With r²SCAN+rVV10, we obtain for a surface O atom (bonded to H and Hf; accepting an H bond from N, donating an H bond to O; level with the adsorbate-free surface's top heavy atom) beside reacted Zr(NMe2)4 (turned into C8H26N4Zr (with H2 from the slab, on O)) on (-111) face of monoclinic-phase HfO2 hydroxylated to 2.3 terminal and 2.3 bridging OH nm⁻² with 2.3 coadsorbed H2O nm⁻² (θ = 0.76 nm⁻²) (remark: other products may be lower) an O-H bond distance of 0.97 Å, an O-Hf bond distance of 2.05 Å, a length of the hydrogen bond donated to oxygen, measured between H and the acceptor of 2.15 Å and a d(H···A) of the H-bond accepted from N of 1.69 Å. Calculations on a surface O atom (bonded to H and Si, and to Al of the adsorbate; donating an H bond to O; level with the adsorbate-free surface's top heavy atom) beside intact adsorbed AlMe2Cl on α-quartz SiO2(10-10) carrying 7.6 nm⁻² of vicinal silanols (θ = 0.76 nm⁻²) with r²SCAN+rVV10 yield an O-H bond distance of 1.02 Å, an O-Si bond distance of 1.65 Å, a substrate–adsorbate bond distance d(O–Al) of 1.92 Å and a length of the hydrogen bond donated to oxygen, measured between H and the acceptor of 1.52 Å. With r²SCAN+rVV10, we obtain for an O atom (in HO2; bonded to H and O, and to Zn of the surface; accepting an H bond from O, donating an H bond to O) of reacted H2O2 (split into HO2 (on Zn) and H (on O)) on hydroxylated wz-ZnO(0001) (5.6 μ-OH nm⁻²) (θ = 0.92 nm⁻²) (remark: the slab has an unscreened polarization field; other products may be lower) an O-H bond distance of 1.06 Å, an interatomic distance between bonded O atoms of 1.48 Å, an O(adsorbate)-Zn(surface) bond distance of 2.09 Å, a d(H···A) of the H-bond accepted from O of 2.18 Å, a length of the hydrogen bond donated to oxygen, measured between H and the acceptor of 1.43 Å and a height along the surface normal, measured from the adsorbate-free slab's topmost heavy atom of 0.6 Å.